First-principles data

[transition-state theory on optB88-vdW//r2SCAN+rVV10] NH2-terminated α-cristobalite SiO2(101) (4.9 NH2/nm²), RuO4 adsorbed, surface cell area 1.63 nm² (remark: not checked against measurements; the slab has a lower form; the surface is metastable, as it has a lower form): Arrhenius activation energy for molecular desorption (250 °C) = 0.39 eV, log10 of the rate coefficient for molecular desorption in s⁻¹ at 150 °C = 11.0, log10 of the rate coefficient for molecular desorption in s⁻¹ at 250 °C = 11.9, log10 of the rate coefficient for molecular desorption in s⁻¹ at 350 °C = 12.5, log10 of the rate coefficient for molecular desorption in s⁻¹ at 450 °C = 12.9
[transition-state theory on r2SCAN+rVV10] bare Mo(110) surface, MoO2Cl2 adsorbed on a full inhibitor layer of (dimethylamino)trimethylsilane (bound by SiMe3(NMe2) → SiC5H14N* + ½ H2; 2.0 per nm²), less one molecule per cell,, surface cell area 1.54 nm² (remark: not checked against measurements; with estimated vibrations): Arrhenius activation energy for molecular desorption (400 °C) = 5.46 eV, log10 of the prefactor of molecular desorption in s⁻¹ at 400 °C = 18.2, log10 of the rate coefficient for molecular desorption in s⁻¹ at 250 °C = -34.4, log10 of the rate coefficient for molecular desorption in s⁻¹ at 400 °C = -22.7, log10 of the rate coefficient for molecular desorption in s⁻¹ at 550 °C = -15.3
[transition-state theory on rev-vdW-DF2//r2SCAN+rVV10] OH-terminated amorphous HfO2 (6.7 OH nm⁻²), (cyclopentadienyl)tris(dimethylamido)hafnium adsorbed on a full inhibitor layer of methanethiol (bound by MeSH + OH* → CH3S* + H2O; 3.3 per nm²), surface cell area 1.19 nm² (remark: not checked against measurements; one patch of a glass that a learned potential made; with estimated vibrations): Arrhenius activation energy for molecular desorption (250 °C) = 0.77 eV, log10 of the rate coefficient for molecular desorption in s⁻¹ at 150 °C = 9.9, log10 of the rate coefficient for molecular desorption in s⁻¹ at 250 °C = 11.7, log10 of the rate coefficient for molecular desorption in s⁻¹ at 350 °C = 12.9
[transition-state theory on r2SCAN+rVV10] bare Cu(111) surface, HfCl4 adsorbed on a full inhibitor layer of diethyl sulfide (bound by Et2S → C4H9S* + ½ H2; 2.7 per nm²), surface cell area 1.48 nm² (remark: not checked against measurements; the inhibitors move aside, over an unknown barrier; with estimated vibrations): Arrhenius activation energy for molecular desorption (250 °C) = 1.06 eV, log10 of the prefactor of molecular desorption in s⁻¹ at 250 °C = 16.8, log10 of the rate coefficient for molecular desorption in s⁻¹ at 150 °C = 4.2, log10 of the rate coefficient for molecular desorption in s⁻¹ at 250 °C = 6.7, log10 of the rate coefficient for molecular desorption in s⁻¹ at 350 °C = 8.3
[transition-state theory on r2SCAN+rVV10] bare TiN(100) slab, MoF6 adsorbed on a full inhibitor layer of 3-hexyne (bound by hexyne → C6H9* + ½ H2; 2.8 per nm²), less one molecule per cell,, surface cell area 1.78 nm² (remark: not checked against measurements; its electronic state is in doubt; with estimated vibrations): Arrhenius activation energy for molecular desorption (400 °C) = 4.89 eV, log10 of the prefactor of molecular desorption in s⁻¹ at 400 °C = 17.8, log10 of the rate coefficient for molecular desorption in s⁻¹ at 250 °C = -29.4, log10 of the rate coefficient for molecular desorption in s⁻¹ at 400 °C = -18.8, log10 of the rate coefficient for molecular desorption in s⁻¹ at 550 °C = -12.2
[transition-state theory on optB88-vdW//r2SCAN+rVV10] Si(100)-(2×1), with one H on each dimer atom, (benzene)(1,3-cyclohexadiene)ruthenium adsorbed, 1.18 nm² cell (remark: not checked against measurements): Arrhenius activation energy for molecular desorption (250 °C) = 0.63 eV, log10 of the rate coefficient for molecular desorption in s⁻¹ at 150 °C = 9.7, log10 of the rate coefficient for molecular desorption in s⁻¹ at 250 °C = 11.2, log10 of the rate coefficient for molecular desorption in s⁻¹ at 350 °C = 12.2, log10 of the rate coefficient for molecular desorption in s⁻¹ at 450 °C = 12.8
[transition-state theory on optB88-vdW//r2SCAN+rVV10] bare Ru(0001), MoCl5 adsorbed on a full inhibitor layer of pyridine (bound by pyridine → pyridine*; 2.5 per nm²), less one molecule per cell,, 1.57 nm² cell (remark: not checked against measurements; with estimated vibrations): Arrhenius activation energy for molecular desorption (400 °C) = 5.11 eV, log10 of the rate coefficient for molecular desorption in s⁻¹ at 250 °C = -30.6, log10 of the rate coefficient for molecular desorption in s⁻¹ at 400 °C = -19.7, log10 of the rate coefficient for molecular desorption in s⁻¹ at 550 °C = -12.7
[transition-state theory on r2SCAN+rVV10] OH-terminated amorphous Ta2O5 (4.7 OH nm⁻²), trichloro(cyclopentadienyl)hafnium adsorbed, surface cell area 1.27 nm² (remark: not checked against measurements; includes a surface proton's move; one patch of a glass that a learned potential made; the slab has a lower form): Arrhenius activation energy for molecular desorption (250 °C) = 1.93 eV, log10 of the prefactor of molecular desorption in s⁻¹ at 250 °C = 18.8, log10 of the rate coefficient for molecular desorption in s⁻¹ at 150 °C = -4.2, log10 of the rate coefficient for molecular desorption in s⁻¹ at 250 °C = 0.3, log10 of the rate coefficient for molecular desorption in s⁻¹ at 350 °C = 3.2, log10 of the rate coefficient for molecular desorption in s⁻¹ at 450 °C = 5.3
[transition-state theory on ωB97M-V//r2SCAN+rVV10] amorphous WO3 with an OH density of 4.1 nm⁻², as a model of native W oxide, aniline adsorbed, surface cell area 1.46 nm² (remark: not checked against measurements; one patch of a glass that a learned potential made): Arrhenius activation energy for molecular desorption (250 °C) = 0.97 eV, log10 of the rate coefficient for molecular desorption in s⁻¹ at 150 °C = 6.1, log10 of the rate coefficient for molecular desorption in s⁻¹ at 250 °C = 8.4, log10 of the rate coefficient for molecular desorption in s⁻¹ at 350 °C = 9.8, log10 of the rate coefficient for molecular desorption in s⁻¹ at 450 °C = 10.9
[transition-state theory on optB88-vdW//r2SCAN+rVV10] non-crystalline Si3N4 with 4.3 surface NH2 and 4.3 surface NH per square nanometer, HfCl4 adsorbed on a full inhibitor layer of dichlorodimethylsilane (bound by SiMe2Cl2 + H* → SiC2H6Cl* + HCl; 2.6 per nm²), less one molecule per cell,, surface cell area 1.16 nm² (remark: not checked against measurements; one patch of a glass that a learned potential made; the slab has a lower form; with estimated vibrations): Arrhenius activation energy for molecular desorption (250 °C) = 1.63 eV, log10 of the rate coefficient for molecular desorption in s⁻¹ at 150 °C = -0.6, log10 of the rate coefficient for molecular desorption in s⁻¹ at 250 °C = 3.1, log10 of the rate coefficient for molecular desorption in s⁻¹ at 350 °C = 5.6
[transition-state theory on optB88-vdW//r2SCAN+rVV10] OH-terminated amorphous Al2O3 (7.2 OH nm⁻²), Mo(CO)6 adsorbed on a full inhibitor layer of methanethiol (bound by MeSH + OH* → CH3S* + H2O; 4.5 per nm²), less one molecule per cell,, surface cell area 1.11 nm² (remark: not checked against measurements; one patch of a glass that a learned potential made; the slab has a lower form; with estimated vibrations): Arrhenius activation energy for molecular desorption (250 °C) = 0.73 eV, log10 of the rate coefficient for molecular desorption in s⁻¹ at 150 °C = 7.7, log10 of the rate coefficient for molecular desorption in s⁻¹ at 250 °C = 9.4, log10 of the rate coefficient for molecular desorption in s⁻¹ at 350 °C = 10.5
[transition-state theory on optB88-vdW//r2SCAN+rVV10] bare Pt(111) surface, tetrakis(dimethylamido)molybdenum adsorbed, surface cell area 1.07 nm² (remark: not checked against measurements; its electronic state is in doubt): Arrhenius activation energy for molecular desorption (250 °C) = 3.54 eV, log10 of the rate coefficient for molecular desorption in s⁻¹ at 150 °C = -19.1, log10 of the rate coefficient for molecular desorption in s⁻¹ at 250 °C = -11.0, log10 of the rate coefficient for molecular desorption in s⁻¹ at 350 °C = -5.5, log10 of the rate coefficient for molecular desorption in s⁻¹ at 450 °C = -1.6
[transition-state theory on rev-vdW-DF2//r2SCAN+rVV10] clean (001) surface of C54-TiSi2, tetrakis(dimethylamido)molybdenum adsorbed, surface cell area 1.57 nm² (remark: not checked against measurements; the slab has a lower form): Arrhenius activation energy for molecular desorption (250 °C) = 4.20 eV, log10 of the rate coefficient for molecular desorption in s⁻¹ at 150 °C = -25.9, log10 of the rate coefficient for molecular desorption in s⁻¹ at 250 °C = -16.4, log10 of the rate coefficient for molecular desorption in s⁻¹ at 350 °C = -9.9, log10 of the rate coefficient for molecular desorption in s⁻¹ at 450 °C = -5.2
[transition-state theory on r2SCAN+rVV10] bare W(110) surface, MoCl5 adsorbed on a full inhibitor layer of N,N-dimethylaniline (bound by PhNMe2 → C8H10N* + ½ H2; 2.0 per nm²), surface cell area 1.48 nm² (remark: not checked against measurements; the adsorbed precursor is ionized, so this holds only at about one per cell; with estimated vibrations): Arrhenius activation energy for molecular desorption (400 °C) = 2.64 eV, log10 of the prefactor of molecular desorption in s⁻¹ at 400 °C = 16.8, log10 of the rate coefficient for molecular desorption in s⁻¹ at 250 °C = -8.6, log10 of the rate coefficient for molecular desorption in s⁻¹ at 400 °C = -2.9, log10 of the rate coefficient for molecular desorption in s⁻¹ at 550 °C = 0.7
[transition-state theory on optB88-vdW//r2SCAN+rVV10] Cu native-oxide surrogate, Cu2O(100) with 5.6 bridging OH per square nanometer, 3-hexyne adsorbed, surface cell area 1.43 nm² (remark: not checked against measurements): Arrhenius activation energy for molecular desorption (250 °C) = 0.72 eV, log10 of the rate coefficient for molecular desorption in s⁻¹ at 150 °C = 8.3, log10 of the rate coefficient for molecular desorption in s⁻¹ at 250 °C = 9.9, log10 of the rate coefficient for molecular desorption in s⁻¹ at 350 °C = 11.0, log10 of the rate coefficient for molecular desorption in s⁻¹ at 450 °C = 11.8
[transition-state theory on optB88-vdW//r2SCAN+rVV10] bare Co(0001) surface, MoO2Cl2 adsorbed on a full inhibitor layer of ethanol (bound by EtOH → C2H5O* + ½ H2; 5.4 per nm²), surface cell area 1.47 nm² (remark: not checked against measurements; it binds more strongly between the inhibitors; rates may be too high at low temperature; the adsorbed precursor is ionized, so this holds only at about one per cell; with estimated vibrations): Arrhenius activation energy for molecular desorption (400 °C) = 0.72 eV, log10 of the rate coefficient for molecular desorption in s⁻¹ at 250 °C = 9.5, log10 of the rate coefficient for molecular desorption in s⁻¹ at 400 °C = 11.0, log10 of the rate coefficient for molecular desorption in s⁻¹ at 550 °C = 12.0